{"formula": "gas-phase reaction AsCl2(SH) → AsCl2 + SH", "xc": "ωB97M-V//PBE0-D3(BJ)", "remark": "not checked against measurements", "bond dissociation enthalpy at 298 K [kJ/mol]": 240.9, "Gibbs free energy of reaction at 298 K and 1 bar [kJ/mol]": 199, "Gibbs free energy of reaction at 500 K and 1 bar [kJ/mol]": 170, "Gibbs free energy of reaction at 700 K and 1 bar [kJ/mol]": 141}
{"formula": "the gas-phase reaction WOCl4(PMe3) → WOCl4 + PMe3", "xc": "r2SCAN-D4//PBE0-D3(BJ)", "remark": "this method missed its lab check", "bond dissociation enthalpy at 298 K [kJ/mol]": 96.8}
{"formula": "gas-phase reaction InI → In + I", "xc": "ωB97M-V//PBE0-D3(BJ)", "remark": "not checked against measurements; spin-orbit coupling is treated only roughly", "bond dissociation enthalpy at 298 K [kJ/mol]": 295.6, "Gibbs free energy of reaction at 298 K and 1 bar [kJ/mol]": 270, "Gibbs free energy of reaction at 500 K and 1 bar [kJ/mol]": 252, "Gibbs free energy of reaction at 700 K and 1 bar [kJ/mol]": 233}
{"formula": "gas-phase reaction Ga(C5Me5) → Ga + C5Me5", "xc": "PBE0-D3(BJ)", "remark": "not checked against measurements", "bond dissociation enthalpy at 298 K [kJ/mol]": 316.7, "ΔS(298 K, 1 bar) for the reaction [J/(mol K)]": 160}
{"formula": "gas-phase reaction Zn(SiMe3)2 → Zn(SiMe3) + SiMe3", "xc": "r2SCAN-D4//PBE0-D3(BJ)", "bond dissociation enthalpy at 298 K [kJ/mol]": 242.2}
{"formula": "gas-phase reaction Ta(NMe2)2 → Ta(NMe2) + NMe2", "xc": "r2SCAN-D4//PBE0-D3(BJ)", "remark": "not checked against measurements", "bond dissociation enthalpy at 298 K [kJ/mol]": 380.7}
{"formula": "gas-phase reaction Ca(NEt2)2 → Ca(NEt2) + NEt2", "xc": "r2SCAN-D4//PBE0-D3(BJ)", "remark": "not checked against measurements", "bond dissociation enthalpy at 298 K [kJ/mol]": 265.1}
{"formula": "gas-phase reaction WF5Br → WF5 + Br", "xc": "r2SCAN-D4//PBE0-D3(BJ)", "bond dissociation enthalpy at 298 K [kJ/mol]": 289.7}
{"formula": "gas-phase reaction SnF3Cl → SnF2Cl + F", "xc": "CCSD(T)//PBE0-D3(BJ)", "bond dissociation enthalpy at 298 K [kJ/mol]": 452.6}
{"formula": "the gas-phase reaction GaF3(OH2) → GaF3 + H2O", "xc": "CCSD(T)//PBE0-D3(BJ)", "bond dissociation enthalpy at 298 K [kJ/mol]": 102.9}
{"formula": "gas-phase reaction Hf(NMe2)(OH)3 → Hf(OH)3 + NMe2", "xc": "ωB97M-V//PBE0-D3(BJ)", "remark": "not checked against measurements", "bond dissociation enthalpy at 298 K [kJ/mol]": 375.3, "Gibbs free energy of reaction at 298 K and 1 bar [kJ/mol]": 325, "Gibbs free energy of reaction at 500 K and 1 bar [kJ/mol]": 291, "Gibbs free energy of reaction at 700 K and 1 bar [kJ/mol]": 257}
{"formula": "the gas-phase reaction TiFCl3 → TiFCl2 + Cl", "xc": "ωB97M-V//PBE0-D3(BJ)", "bond dissociation enthalpy at 298 K [kJ/mol]": 357.7, "Gibbs free energy of reaction at 298 K and 1 bar [kJ/mol]": 314, "Gibbs free energy of reaction at 500 K and 1 bar [kJ/mol]": 285, "Gibbs free energy of reaction at 700 K and 1 bar [kJ/mol]": 256}
{"formula": "gas-phase reaction InMe2(iPr) → InMe2 + iPr", "xc": "ωB97M-V//PBE0-D3(BJ)", "remark": "not checked against measurements", "bond dissociation enthalpy at 298 K [kJ/mol]": 225.9, "Gibbs free energy of reaction at 298 K and 1 bar [kJ/mol]": 174, "Gibbs free energy of reaction at 500 K and 1 bar [kJ/mol]": 138, "Gibbs free energy of reaction at 700 K and 1 bar [kJ/mol]": 102}
{"formula": "gas-phase reaction ZrCl4(NH3) → ZrCl4 + NH3", "xc": "CCSD(T)//PBE0-D3(BJ)", "remark": "not checked against measurements", "bond dissociation enthalpy at 298 K [kJ/mol]": 92.4}
{"formula": "gas-phase reaction InMe2(OMe) → InMe2 + OMe", "xc": "r2SCAN-D4//PBE0-D3(BJ)", "remark": "not checked against measurements", "bond dissociation enthalpy at 298 K [kJ/mol]": 307.3}
{"formula": "gas-phase reaction SnMe(OMe)3 → SnMe(OMe)2 + OMe", "xc": "PBE0-D3(BJ)", "remark": "not checked against measurements", "bond dissociation enthalpy at 298 K [kJ/mol]": 299.4, "ΔS(298 K, 1 bar) for the reaction [J/(mol K)]": 190}
{"formula": "gas-phase reaction GaMe2F → GaMe2 + F", "xc": "CCSD(T)//PBE0-D3(BJ)", "remark": "not checked against measurements", "bond dissociation enthalpy at 298 K [kJ/mol]": 568.6}
{"formula": "gas-phase reaction W(vtms)(CO)5 → W(vtms)(CO)4 + CO", "case": "vtms: vinyltrimethylsilane", "xc": "r2SCAN-D4//PBE0-D3(BJ)", "remark": "this method missed its lab check", "bond dissociation enthalpy at 298 K [kJ/mol]": 147.8}
{"formula": "gas-phase reaction ZnCl(dmp) → ZnCl + dmp", "case": "dmp: 3-dimethylaminopropyl", "xc": "r2SCAN-D4//PBE0-D3(BJ)", "remark": "not checked against measurements", "bond dissociation enthalpy at 298 K [kJ/mol]": 328.9}
{"formula": "gas-phase reaction Rh(acac)(C2H4)2 → Rh(acac)(C2H4) + C2H4", "case": "acac: acetylacetonato", "xc": "ωB97M(2)//PBE0-D3(BJ)", "remark": "not checked against measurements", "bond dissociation enthalpy at 298 K [kJ/mol]": 188.3}
{"formula": "gas-phase reaction CuI → Cu + I", "xc": "ωB97M(2)//PBE0-D3(BJ)", "bond dissociation enthalpy at 298 K [kJ/mol]": 276.4}
{"formula": "gas-phase reaction InF3(OMe2) → InF3 + Me2O", "xc": "ωB97M(2)//PBE0-D3(BJ)", "remark": "this method missed its lab check", "bond dissociation enthalpy at 298 K [kJ/mol]": 115.7}
{"formula": "the gas-phase reaction ScCp2Et → ScCp2 + Et", "xc": "r2SCAN-D4//PBE0-D3(BJ)", "remark": "not checked against measurements", "bond dissociation enthalpy at 298 K [kJ/mol]": 233.4}
{"formula": "gas-phase reaction SiCl4(py) → SiCl4 + pyridine", "case": "py: pyridine", "xc": "PBE0-D3(BJ)", "remark": "not checked against measurements; a ligand is only loosely held", "bond dissociation enthalpy at 298 K [kJ/mol]": 12.3, "ΔS(298 K, 1 bar) for the reaction [J/(mol K)]": 119}